Calculated properties

P diffusion along the coincidence interface of Cu(111) with Ta-terminated WC-type TaN(0001), matched at 4:3 surface cells, rotated by 30°, TaN strained by -0.6% and -0.6% by r2SCAN (remark: this method missed its lab check; an idealized interface) → E<sub>m</sub> of the substitutional P–Cu vacancy pair along [-101] 0.80 eV, E<sub>m</sub> of the substitutional P–Cu vacancy pair along [1-21] 0.80 eV